Q: What does r2SCAN meta-GGA give for the (001) surface of Ag4Cd3Sn in Pmma?
A: The surface energy γ is 0.6 J/m2.

Task: estimate the r2SCAN+rVV10 result for tetragonal Mg4Hg11TiSe16 in I-42m, no. 121.
Answer: density ρ 6.67 g/cc, decomposition energy (negative if stable) 86 meV/atom, cohesion energy 2.55 eV per atom and Fermi-level density of states 0.13 per eV per atom

Q: What does r2SCAN meta-GGA give for triclinic La2Au2O5(OH) in P1, no. 1?
A: The enthalpy of formation is -2.0 eV per atom.

Task: estimate the r2SCAN+D4 result for triclinic Zn8P8TeSe8S15 in P1, no. 1.
Answer: density ρ 3.87 g/cc and decomposition energy (negative if stable) 27 meV/atom

Task: estimate the r2SCAN meta-GGA result for RbLiCl2 in Cmcm.
Answer: computed direct band gap 5.91 eV

Task: estimate the r2SCANh result for cubic Ca3SbN in Pm-3m, no. 221.
Answer: magnetic moment per atom 0.0 μB per atom

Task: estimate the r2SCAN+rVV10 result for triclinic Ag18Bi5WSe18 in P1, no. 1.
Answer: mean atomic volume 23 Å³ per atom

Q: What does r2SCANh give for triclinic AgGa24B7N32 in P1, no. 1?
A: The enthalpy of formation is -0.5 eV per atom.

Q: What does r2SCAN meta-GGA give for the (10-1) surface of HfTi5C3 in C2/m?
A: The workfunction is 3.5 eV.

Task: estimate the HSE06 hybrid DFT result for tetragonal Na2CaSnS4 in I-4, no. 82.
Answer: computed VBM–CBM gap 3.6 eV

Q: What does r2SCAN meta-GGA give for the (211) surface of HfZrRu2 in Fm-3m?
A: The surface energy γ is 2.6 J/m2.

Task: estimate the r2SCAN meta-GGA result for trigonal Rb3V5O14 in P31m, no. 157.
Answer: density ρ 3.50 g/cc, decomposition energy (negative if stable) -15 meV/atom and cohesion energy 5.52 eV per atom

Q: What does r2SCAN meta-GGA give for Ag2ZnGeTe4 in I-42m?
A: The B_0 is 46 GPa.

Task: estimate the r2SCAN meta-GGA result for orthorhombic MgB2C2 in Pnnm, no. 58.
Answer: density ρ 2.53 g/cc, decomposition energy (negative if stable) -113 meV/atom and cohesion energy 6.09 eV per atom

Q: What does r2SCAN meta-GGA give for hexagonal InZr3N2 in P63/mmc, no. 194?
A: The mean atomic volume is 16 Å³ per atom.

Task: estimate the r2SCAN+U+rVV10 result for tetragonal Cs3MnCl5 in I4/mcm, no. 140.
Answer: density ρ 3.44 g/cc and decomposition energy (negative if stable) 18 meV/atom
As measured, Cs3MnCl5 (I4/mcm) has a density of 3.3 g/cm³ (Cs3CoCl5 type, X-ray density).

Task: estimate the DFT (PBEsol) result for a (102)-oriented orthorhombic UMoC2 surface in Pnma, no. 62.
Answer: workfunction 3.1 eV

Task: estimate the r2SCAN meta-GGA result for a (011)-oriented orthorhombic Al4SiC4 surface in Pnma, no. 62.
Answer: surface energy γ 1.9 J/m2

Q: What does HSE06 with spin-orbit coupling where it matters, averaged at 300 K, over all directions give for tetragonal AgCuMgSiTe4 in I-4, no. 82 (carriers: holes)?
A: The avg. m_h* at the HSE06 level is 0.53 m_e.

Task: estimate the r2SCAN meta-GGA result for cubic LaCu3Ru4O12 in Im-3, no. 204 (remark: with most of the surface rearranged).
Answer: elongation of the equilibrium crystal shape 1, particle flatness (Wulff model) 1, weighted surface energy of the Wulff shape 1.506 J/m2, 5 nm particle formation energy -1.256 eV per atom and sphericity (Wulff construction) 0.98

Task: estimate the r2SCAN meta-GGA result for monoclinic RbAuS3 in C2/c, no. 15.
Answer: density ρ 4.41 g/cc, decomposition energy (negative if stable) 23 meV/atom and cohesion energy 3.13 eV per atom

Q: What does r2SCAN meta-GGA give for a (10-1)-oriented monoclinic Ga24TiSi5O48 surface in P2/m, no. 10?
A: The surface energy γ is 0.9 J/m2.

Q: What does r2SCAN meta-GGA give for a (001)-oriented orthorhombic TaNb2Au surface in Cmmm, no. 65?
A: The surface energy γ is 1.7 J/m2.

Task: estimate the r2SCAN meta-GGA result for CePdGa6 in P4/mmm.
Answer: enthalpy of formation -0.6 eV per atom

Q: What does r2SCAN+rVV10 give for a (110)-oriented cubic Ru2NbAl surface in Fm-3m, no. 225?
A: The workfunction is 4.6 eV.

Q: What does r2SCAN+rVV10 give for MgHg3S4 in P-43m?
A: The E_b (hydrogenic donor) is 5.5 meV, the orbit radius of a donor electron in the hydrogenic model is 78.6 Å and the static dielectric constant for point-charge screening is 16.7.

Task: estimate the r2SCAN meta-GGA result for rhombohedral Ba3Sb2O8 in R-3m, no. 166.
Answer: r2SCAN high-frequency relative permittivity 3.48

Task: estimate the DFT (PBEsol) result for the (0001) surface of Mo2Co3Si in P63/mmc (no spin).
Answer: surface energy γ 3.0 J/m2

Q: What does r2SCAN meta-GGA give for monoclinic BeGeAsP in Cc, no. 9?
A: The r2SCAN high-frequency relative permittivity is 10.37.

Task: estimate the HSE06+D3 result for orthorhombic KCdCl3 in Pnma, no. 62.
Answer: computed VBM–CBM gap 5.1 eV

Q: What does r2SCAN meta-GGA give for rhombohedral ordered Hf0.8Zr0.2N in R-3m, no. 166?
A: The magnetic moment per atom is 0.0 μB per atom.

Q: What does r2SCAN+rVV10 give for the (100) surface of Li2SrGeSe4 in I-42m?
A: The E_vac − E_VBM is 6.3 eV.